CuGa4MnSe8 (No. 160), using the CuIn4MnSe8 cell parameters by DFT-PBEsol → D(E) averaged from about 0.4 eV below to about 0.4 eV above EF 0.265 states/eV per atom, spin polarisation of the electronic states near the Fermi level 24.91 %, maximum local spin moment 3.731 Bohr magnetons
ScInSe2 (No. 164) by SG4 → K0 46 GPa